First-principles data

formula	system	method	remark	interatomic potential at 1.3 Å [eV]	interatomic potential at 1.4 Å [eV]	interatomic potential at 1.5 Å [eV]	interatomic potential at 1.6 Å [eV]
free pair of neutral calcium and rhodium atoms	lowest state found, referenced to the free atoms	scalar-relativistic CCSD(T)	not checked against measurements	24.53	13.88	7.243	3.244